Computed values

At the DFT-PBE level, a W_Zr center in HfZrTiN3 (P3m1, no. 156) (1 in 4) shows an electronic DOS in a window of about ±0.4 eV centered on the Fermi energy of 0.352 states/eV per atom.

According to DFT-PBE, the (10-10) facet of MoN (molybdenum mononitride) (P63/mmc, no. 194) (4.9 Å film) has an average nearest-neighbor distance of 2.076 Å, a geometric slab thickness excluding atomic radii of 3.872 Å and a shortest interatomic contact of 2.061 Å.